| Crystal | Case | Theory | Remark | log10(k/s⁻¹) from the adsorbed state at 100 °C | log10(k/s⁻¹) from the adsorbed state at 200 °C | log10(k/s⁻¹) from the adsorbed state at 300 °C | log10(k/s⁻¹) from the adsorbed state at 400 °C |
|---|---|---|---|---|---|---|---|
| α-cristobalite SiO2(101) with 4.9 single silanols per nm² | reaction O-GaEt2* + O3 → O-GaEt(CH2CH2-OOOH)* (oxidant's insertion; following O-H* + GaEt3 → O-GaEt2* + C2H6; the grafted Ga is bonded to one O and one OH of the surface), 1.63 nm² cell | transition-state theory on rev-vdW-DF2//r2SCAN+rVV10 | not checked against measurements; a higher saddle may lie on the way; a lower path may exist; an electron probably moves on adsorption; its electronic state is in doubt; one determinant describes ozone poorly; the surface has already gained unpaired spins | 4.3 | 5.9 | 6.9 | 7.6 |